First-principles data

| formula | symmetry | case | theory | remark | result |
|---|---|---|---|---|---|
| Sr2MgO2I2 | #12 | +2% biaxial strain in the (001) plane, other dimensions held | PBEsol | - | strain energy per atom 6.247 meV/atom; ⟨σ_∥⟩ (tension positive) 2.027 GPa |
| Ta3NbFe4Co4Ga4 | #215 | +3% biaxial strain in the (111) plane | PET-OMat-S (machine-learned potential) | - | strain energy per atom 26.72 meV/atom; ⟨σ_∥⟩ (tension positive) 10.48 GPa |
| C14H12O8S4 | #2 | +2.4% uniaxial strain along [100] | PET-OMat-S+D3(BJ) (machine-learned potential) | - | strain energy per atom 0.153 meV/atom; axial stress under uniaxial loading (tensile positive) 0.205 GPa |
| L10 CoPt | P4/mmm | +1.12% shear strain between [100] and [001] | SevenNet-0 (machine-learned potential) | - | strain energy per atom 0.507 meV/atom; shear stress 1.070 GPa |
| delafossite CuAlO2 | #166 | +2% uniaxial strain along [1-100] | PBEsol | - | strain energy per atom 2.893 meV/atom; axial stress under uniaxial loading (tensile positive) 5.185 GPa |
| scheelite-type BaWO4 | - | -0.75% biaxial strain in the (001) plane | r2SCAN | - | strain energy per atom 0.840 meV/atom; ⟨σ_∥⟩ (tension positive) -0.865 GPa |
| CeSi | #62 | -0.8% uniaxial strain along [010] | SevenNet-l3i5 (machine-learned potential) | - | strain energy per atom 0.274 meV/atom; axial stress under uniaxial loading (tensile positive) -0.474 GPa |
| VPd3 | #194 | +1.5% biaxial strain in the (0001) plane, other dimensions held | rVV10 | - | strain energy per atom 8.296 meV/atom; ⟨σ_∥⟩ (tension positive) 5.537 GPa |
| hexagonal Li3Sb | #194 | +1.2% biaxial strain in the (0001) plane | PBEsol | - | strain energy per atom 1.271 meV/atom; ⟨σ_∥⟩ (tension positive) 1.050 GPa |
| NaInHfF6 | P312 | +3% biaxial strain in the (10-10) plane | r2SCAN | - | strain energy per atom 1.700 meV/atom; ⟨σ_∥⟩ (tension positive) 0.763 GPa |
| HfCoSi | Pnma | +2% biaxial strain in the (010) plane | r2SCAN | doubtful | strain energy per atom 11.06 meV/atom |
| In2Sn7 | #162 | +1% biaxial strain in the (0001) plane | PET-OMAD-S (machine-learned potential) | - | strain energy per atom 0.965 meV/atom; ⟨σ_∥⟩ (tension positive) 0.582 GPa |
| InAlAs2 | P3m1 | -3% biaxial strain in the (11-20) plane, other dimensions held | r2SCAN | - | strain energy per atom 24.29 meV/atom; ⟨σ_∥⟩ (tension positive) -5.378 GPa |
| Hg8SeTe7 | #25 | +2.4% biaxial strain in the (001) plane | Stillinger-Weber (force field) | - | strain energy per atom 5.604 meV/atom; ⟨σ_∥⟩ (tension positive) 1.118 GPa |
| C5H9NO6S | P-1 | +3% uniaxial strain along [001] | rVV10 | - | strain energy per atom 0.708 meV/atom; axial stress under uniaxial loading (tensile positive) 0.791 GPa |
| Al2NP | R3m | -0.8% biaxial strain in the (10-10) plane | PET-MAD-S 1.6+D3(BJ) (machine-learned potential) | - | strain energy per atom 1.539 meV/atom; ⟨σ_∥⟩ (tension positive) -2.176 GPa |
| Ga6AlBN4As4 | P1 | -1.5% biaxial strain in the (001) plane | vdW-DF2 | doubtful: this method may have relaxed the cell to another structure than the given one | strain energy per atom 4.394 meV/atom; ⟨σ_∥⟩ (tension positive) -2.631 GPa |
| rocksalt PuSb | - | +1.5% biaxial strain in the (001) plane | SevenNet-0 (machine-learned potential) | - | strain energy per atom 5.531 meV/atom; ⟨σ_∥⟩ (tension positive) 1.872 GPa |
| PdSe2 | #205 | -1% uniaxial strain along [010] | TM | - | strain energy per atom 0.216 meV/atom; axial stress under uniaxial loading (tensile positive) -0.520 GPa |
| Ba5SrTi4O14 | #38 | -0.5% uniaxial strain along [001] | rigid-ion Morse (force field) | - | strain energy per atom 0.139 meV/atom; axial stress under uniaxial loading (tensile positive) -0.662 GPa |
| TiWAlC | #187 | -1% uniaxial strain along [1-100] | PET-MAD-S 1.6 (machine-learned potential) | - | strain energy per atom 1.218 meV/atom; axial stress under uniaxial loading (tensile positive) -2.877 GPa |
| ZnSnP14 | Pnma | -3% uniaxial strain along [010] | PET-MAD-S 1.6 (machine-learned potential) | - | strain energy per atom 10.36 meV/atom; axial stress under uniaxial loading (tensile positive) -5.184 GPa |
| ZrTi2VC4 | #12 | -2.4% biaxial strain in the (001) plane | LDA | - | strain energy per atom 23.45 meV/atom; ⟨σ_∥⟩ (tension positive) -15.97 GPa |
| W2MoCo3 | #25 | -2.4% biaxial strain in the (010) plane | HISS | - | strain energy per atom 17.59 meV/atom; ⟨σ_∥⟩ (tension positive) -9.296 GPa |
| tetragonal Ni3P | - | +1.2% uniaxial strain along [001] | MACE-MPA-0 (machine-learned potential) | - | strain energy per atom 0.686 meV/atom; axial stress under uniaxial loading (tensile positive) 1.647 GPa |
| Sc4N2Te3 | #62 | +3% uniaxial strain along [100], other dimensions held | PBEsol | - | strain energy per atom 6.354 meV/atom; axial stress under uniaxial loading (tensile positive) 3.010 GPa |
| InAl7As7P | #8 | -1.5% biaxial strain in the (100) plane | SevenNet-0 (machine-learned potential) | - | strain energy per atom 4.560 meV/atom; ⟨σ_∥⟩ (tension positive) -2.080 GPa |
| Ti7Ni6 | #166 | +1.5% biaxial strain in the (0001) plane, other dimensions held | MEAM (force field) | - | strain energy per atom 6.770 meV/atom; ⟨σ_∥⟩ (tension positive) 5.077 GPa |
| CuCr2Se4 | Fd-3m | -1.5% uniaxial strain along [111] | PET-OMat-S (machine-learned potential) | - | strain energy per atom 0.907 meV/atom; axial stress under uniaxial loading (tensile positive) -1.076 GPa |
| Au5Al | #123 | +1.6% biaxial strain in the (001) plane | MS0 | doubtful | strain energy per atom 2.371 meV/atom |
| La2Y3LuO9 | #156 | +0.8% biaxial strain in the (10-10) plane | SevenNet-l3i5 (machine-learned potential) | - | strain energy per atom 0.352 meV/atom; ⟨σ_∥⟩ (tension positive) 0.502 GPa |
| Hf2TiS4Se2 | #8 | +0.5% biaxial strain in the (001) plane | r²SCAN+D3(BJ) | - | strain energy per atom 0.472 meV/atom; ⟨σ_∥⟩ (tension positive) 0.832 GPa |